Li$_3$CoO$_4$ [Cmmm], on the lattice of Li3IrO4 / AM05+SOC / highest spin moment of any atom: 1.205 Bohr magnetons / largest magnitude of the atomic orbital moment μ$_L$: 0.033 Bohr magnetons